S6SeSn4Te (space group No. 156); optPBE-vdW; formation enthalpy: -0.41 eV per atom
C4Cr4N2NbTa (space group No. 44); r2SCAN+rVV10 (remark: doubtful: it includes the strain energy of another functional's geometry); formation enthalpy: -0.29 eV per atom
Ag2GeTe4Zn (space group No. 121); rev-vdW-DF2; formation enthalpy: -0.17 eV per atom
CdMgO2 (space group No. 166); r²SCAN; formation enthalpy: -2.09 eV per atom
VPtO4 (space group I41md); r²SCAN (remark: not the ground state); formation enthalpy: -1.65 eV per atom
TiW2NbSi4 (space group Pmm2); GGA-PBEsol; formation enthalpy: -0.31 eV per atom
In4IrRh3 (space group No. 229); RPA@r2SCAN; formation enthalpy: -0.42 eV per atom
AsPdTi (space group No. 189); PET-OMat-S (machine-learned potential); formation enthalpy: -0.70 eV per atom
N2SnSr (space group No. 122); PBEsol+D3(BJ)-ATM; formation enthalpy: -0.56 eV per atom
Ca3In2O6 (space group No. 139); r²SCAN; formation enthalpy: -2.38 eV per atom
Al4In3Sb7 (space group No. 160); GGA-PBEsol; formation enthalpy: -0.09 eV per atom
GaNTi2 (space group No. 194); optB88-vdW (remark: doubtful: it includes the strain energy of another functional's geometry); formation enthalpy: -1.31 eV per atom
BaPtGa2 (space group R-3m); rev-vdW-DF2 (remark: doubtful: it includes the strain energy of another functional's geometry); formation enthalpy: -0.67 eV per atom
calcium thioaluminate (space group No. 166); vdW-DF3-opt2; formation enthalpy: -1.49 eV per atom
AlAsIn4P4 (space group No. 44); PET-OMAD-S (machine-learned potential); formation enthalpy: -0.26 eV per atom
MoVW2 (space group No. 216); PET-OMAD-S (machine-learned potential); formation enthalpy: -0.09 eV per atom
Mg3BN3 (space group P4/mmm), started as P4/mmm; PET-OMat-S (machine-learned potential); formation enthalpy: -0.87 eV per atom
Al6IrNiRh4 (space group No. 139); GGA-PBEsol; formation enthalpy: -0.98 eV per atom
BrF2IO2Pb4 (space group No. 35); HSE; formation enthalpy: -1.49 eV per atom
BeCd2Hg2S5 (space group No. 44); LAK (remark: doubtful: it includes the strain energy of another functional's geometry); formation enthalpy: -0.56 eV per atom
F3GeK (space group No. 11); DFT-LDA (remark: doubtful: it includes the strain energy of another functional's geometry); formation enthalpy: -2.64 eV per atom
AlB3N3P (space group No. 8); vdW-DF2 (remark: doubtful: it includes the strain energy of another functional's geometry); formation enthalpy: -0.71 eV per atom
AsCl5Rb2 (space group No. 107); r²SCAN; formation enthalpy: -1.56 eV per atom
PtRu3Si3Zr2 (space group No. 38); HSE (remark: doubtful: it includes the strain energy of another functional's geometry); formation enthalpy: -0.95 eV per atom
Mn2Co4In3Ga3 (space group I4/mmm); rVV10 (remark: doubtful: it includes the strain energy of another functional's geometry); formation enthalpy: 0.11 eV per atom
CsGaS2-mC16 (space group No. 15); r²SCAN; formation enthalpy: -1.27 eV per atom
Na3Li2InO4 (space group C2); WC; formation enthalpy: -1.49 eV per atom
CaIrGaZn (space group R3m); HSE (remark: doubtful: it includes the strain energy of another functional's geometry); formation enthalpy: -0.43 eV per atom
CuIr2Pt (space group No. 123); HSE; formation enthalpy: 0.22 eV per atom
Y2HfN3 (space group P-3m1); GGA-PBEsol; formation enthalpy: -1.90 eV per atom
Au5In (space group No. 123); DFT-LDA (remark: doubtful: it includes the strain energy of another functional's geometry); formation enthalpy: -0.03 eV per atom
MnSe8V3 (space group No. 164); HSE (remark: doubtful: it includes the strain energy of another functional's geometry); formation enthalpy: -0.78 eV per atom